{"compound": "a free-standing (011) film of 8 cation layers cut from polar orthorhombic (Pca21) ZrO2", "system": "polar axis c, with 3 NH3 taken up on each face per 38 Å² cell", "method": "LDA on r²SCAN+rVV10 geometries", "remark": "not checked against measurements", "total energy of the corresponding bulk phase relative to the bulk m-phase (P21/c) [meV per cation]": 40.1}
{"compound": "vacuum-separated HfO₂ (001) slab containing 2 cation planes and constructed from the non-centrosymmetric orthorhombic structure (space group Pca2_1)", "system": "polar along c, 2 O removed from each face per 26 Å² cell and 2 F added per O removed, polarity labels refer to the as-cut slab", "method": "r²SCAN+rVV10", "remark": "not checked against measurements", "total energy of the corresponding bulk phase relative to the bulk m-phase (P21/c) [meV per cation]": 44.8}
{"compound": "vacuum-separated Hf₀.₅Zr₀.₅O₂ (011) slab containing 8 cation planes and constructed from the non-centrosymmetric orthorhombic structure (space group Pca2_1)", "system": "polar axis c, Hf and Zr in alternate planes, with 1 × (3 O replaced by 2 N) on each face per 37 Å² cell", "method": "r²SCAN on r²SCAN+rVV10 geometries", "remark": "not checked against measurements", "total energy of the corresponding bulk phase relative to the bulk m-phase (P21/c) [meV per cation]": 54.6, "vacuum-level shift on going from the negatively to the positively polarised face [eV]": -0.58}